{"compound": "amorphous Y2O3", "system": "reaction Y-O + NH3 → Y-NH2 + H-O of one molecule with one Y-O bond, at one 2.33 Å bond picked for a low product, with the attacked Y bonded to 7 O, and the leaving O to 4 Y at angles of 103°, 132° and 139° to the bond", "method": "r²SCAN+rVV10", "remark": "barely checked against measurements; a learned potential made the glass; other bonds change too; probably about 0.2 eV too low, to judge by coupled cluster on molecules; the search is unsure in glasses with a metal", "E_act with respect to the molecule's most favorable state next to the bond [eV]": 0.29}
{"compound": "single S adatom on the Ru(10-10) surface", "method": "DFT-PBEsol", "distance to the closest Ru atom at the transition state for the easiest surface hop [Å]": 2.24, "adatom z coordinate at the saddle point of the easiest hop, with the clean surface's topmost atom at z = 0 [Å]": 1.38, "Bader charge at the transition state of the lowest-barrier hop [e]": -0.44, "size of the adatom's Hirshfeld spin moment at the activated state of the easiest hop [μB]": 0.00}
{"compound": "wurtzite OZn", "space_group": "P6_3mc", "system": "Mn incorporated on the Zn sublattice, charge 0, spin 5/2, about C3v symmetry, nucleus: O with 4 Zn at 1.97 to 1.99 Å, 3.21 Å from the atom with the most spin", "method": "DFT-HSE06", "¹⁷O HFC principal value Aii (lowest in magnitude) [MHz]": -0.20, "¹⁷O A-tensor eigenvalue of intermediate magnitude [MHz]": -0.20, "oxygen-17 hyperfine interaction tensor eigenvalue farthest from zero [MHz]": -1.37, "core spin-polarisation contribution to A_iso(¹⁷O) [MHz]": 0.05}
{"compound": "a-GaZnO (Ga:Zn = 5:1)", "system": "O atom (neighbours Ga at 1.83 Å (which has 5 O), Ga at 1.84 Å (4 O), Zn at 2.11 Å (5 O)), quenched structure 3, no defects", "method": "DFT-r2SCAN", "remark": "not checked against measurements; a learned potential made the glass", "initial-state O 1s core-level shift (CLS) from the mean O binding energy in the defect-free film [eV]": -0.10}
{"compound": "monoclinic ZrO2", "space_group": "P21/c", "system": "La on Zr's site next to interstitial F, charge -2, atom: O with 3 Zr at 2.01 to 2.89 Å, 1 La at 2.37 Å, 1 F at 2.40 Å and 1 O at 2.41 Å, 2.4 Å from the defect", "method": "DFT-r2SCAN", "ground-state q_Bader(O) [e]": -1.28, "Δq_Bader(O) relative to the pristine bulk [e]": 0.02}
{"compound": "HfO2", "space_group": "Pca21", "system": "Si on Hf's site next to interstitial O, charge -1, spin 1/2, about C1 symmetry, nucleus: Hf with 8 O at 2.08 to 2.36 Å, 2.13 Å from the atom with the most spin", "method": "PBEsol on HSE06 geometries", "remark": "this charge is never the stable one; the electron may be partly the host's own", "spin density integrated over the atom's Voronoi cell [electrons]": -0.009}
{"compound": "fifth transition state in the aqueous cleavage of the Si-N bond of Si(NH2)F2-NHSiH3 (a cluster model of silicon nitride) by H2PO4⁻", "system": "3 further explicit waters, etchant at 1 mol/L, associative path; at this point: Si-N breaks", "method": "ωB97M-V/SMD//B3LYP-D4", "Si(central)–N(leaving) Wiberg index": 0.04, "IAO charge on the central Si atom [e]": 1.94, "partial charge on the leaving nitrogen from intrinsic atomic orbital analysis [e]": -1.02}
{"compound": "clean GaAs (110) facet", "system": "reaction AsH3(g) → AsH2* + H* (dissociative adsorption; AsH2 goes to the In atom and H to the As atom) at two bonded surface atoms (bare In and bare As), lateral cell area of 1.35 nm²", "method": "transition-state theory on r²SCAN+rVV10", "remark": "this method missed its lab check on barriers", "decadic logarithm of the rate per available site in 1/s, from the gas phase over the barrier, at 1 Torr and 400 °C": -2.3, "decadic logarithm of the rate per available site in 1/s, from the gas phase over the barrier, at 1 Torr and 550 °C": -1.3, "decadic logarithm of the rate per available site in 1/s, from the gas phase over the barrier, at 1 Torr and 700 °C": -0.6, "log10[k(400 °C)/s⁻¹], starting from the adsorbed state": 3.5, "log10[k(550 °C)/s⁻¹], starting from the adsorbed state": 5.1, "log10[k(700 °C)/s⁻¹], starting from the adsorbed state": 6.3}
{"compound": "C14 Os2Y", "space_group": "P6_3/mmc", "system": "single-crystalline, (10-11) top surface, I ∥ [-12-10], specularity parameter p = 0 at all surfaces", "method": "PBEsol + a Boltzmann size-effect model", "remark": "not checked against measurements; its bulk resistivity comes from a calculation that missed its lab check; the phonons aren't converged; the lattice has imaginary phonons at 295 K in one or more functionals; the mean free path is too short for Boltzmann transport to be reliable", "electrical resistivity at T = 295 K for a square cross-section interconnect line with 5 nm width [μΩ-cm]": 110, "electrical resistivity at T = 295 K for a square cross-section interconnect line with 10 nm width [μΩ-cm]": 97.8, "electrical resistivity at T = 295 K for a square cross-section interconnect line with 20 nm width [μΩ-cm]": 91.9}
{"compound": "O in an interstitial site of the Σ3 (112)[1-10] symmetrical tilt boundary in CsCl-structured NiAl", "system": "1 solute atom per 0.80 nm²", "method": "DFT-r2SCAN", "remark": "not checked against measurements", "Rice-Wang change in cleavage work per impurity atom (negative when embrittling), impurity left in place on cleavage [eV]": -1.90, "change in work of separation per unit area (solute left in its as-cleaved position) [J/m2]": -0.38, "free-surface segregation energy from an interstitial site in bulk NiAl (negative if bound), solute left where the cleavage finds it [eV]": -2.97}
{"compound": "interstitial H in amorphous Sn-Zn oxide (Sn:Zn = 1:1)", "system": "mean over sites", "method": "DD-PBE0", "remark": "a learned potential made the glass; not checked against measurements; some of its traps are shallow in r2SCAN, and may ionise in a larger cell", "hydride-to-hydroxyl conversion energy at charge -1 with two electrons trapped beside the OH [eV]": -0.77}
{"compound": "clean (0001) surface of cobalt", "system": "Mg atom (bonded to 3 C, and to 3 Co of the surface) of intact adsorbed MgCp2, θ = 1.19 nm⁻²", "method": "r²SCAN on r²SCAN+rVV10 geometries", "remark": "partly dissociated, with a bond stretched by over 18%; at best metastable, as a reacted form is lower", "Bader atomic charge q(Mg) in the electronic ground state [e]": 1.56, "Q_Bader of Mg (final state, incl. core-hole charge) [e]": 1.34, "adsorbate's uptake of Bader electrons in response to core ionisation (overstates the charge transfer)": 1.21}
{"compound": "ZB InP", "system": "W incorporated on the In sublattice, μ_tot(q = +1) = 2 μB, μ_tot(q = 0) = 1 μB", "method": "DD-r²SCAN", "remark": "such values missed their lab check", "Franck–Condon energy EFC in final charge state +1, from the ground-state geometry of initial charge state 0 [eV]": 0.09, "S (q = +1, from the q = 0 geometry)": 4.4, "energy of the effective phonon mode at charge +1, 1D configuration coordinate for the +1/0 transition [meV]": 17, "Franck–Condon energy EFC in final charge state 0, from the ground-state geometry of initial charge state +1 [eV]": 0.09, "S (q = 0, from the q = +1 geometry)": 4.4, "energy of the effective phonon mode at charge 0, 1D configuration coordinate for the +1/0 transition [meV]": 17}
{"compound": "H-Si(100)(2×1) with one Si-H bond on each dimer atom", "system": "one impact of a neutral 5 eV H atom, incident along the surface normal, on a trajectory passing 1.92 Å from the Si atom 1.2 Å below the top and 0.14 Å from the Si atom 2.5 Å below the top, substrate at 0 K, depth measured down from the topmost host atom, negative above it", "method": "r²SCAN molecular dynamics", "remark": "one trajectory, not a mean", "depth of the projectile at t = 12.9 fs [Å]": 1.46, "depth of the projectile at t = 13.2 fs [Å]": 1.47, "depth of the projectile at t = 18 fs [Å]": 0.33, "depth of the projectile at t = 24.4 fs [Å]": -1.37, "depth of the projectile at t = 31.1 fs [Å]": -3.10, "depth of the projectile at t = 35.6 fs [Å]": -4.26}
{"compound": "initially bare Mo(110), then modified (added Br: 1.2 per nm²)", "system": "recoil ejection of Br from the surface, kick along the outward normal to the Br atom, which has 3 Br-Mo bonds to the surface and is outermost, 0.84 nm² cell at 0 K, one trajectory after a recoil of 4.379 eV", "method": "r²SCAN molecular dynamics", "potential energy change at 16.61 fs [eV]": 0.61, "potential energy change at 35.69 fs [eV]": 1.57, "potential energy change at 54.23 fs [eV]": 2.27, "potential energy change at 80.84 fs [eV]": 2.96, "potential energy change at 113.35 fs [eV]": 3.39, "potential energy change at 149.35 fs [eV]": 3.58}
{"compound": "2H-AlN", "system": "complex formed by Ti incorporated on the Al sublattice and C incorporated on the N sublattice, charge -1, spin 1/2, about Cs symmetry, nucleus: Al with 3 N at 1.91 to 1.92 Å and 1 C at 1.92 Å, 3.0 Å from the atom with the most spin", "method": "DFT-HSE06", "remark": "the isotropic part lacks core polarization", "isotropic ²⁷Al HFCC [MHz]": -4.56, "²⁷Al anisotropic hyperfine constant b (A∥ = a + 2b) [MHz]": 0.63}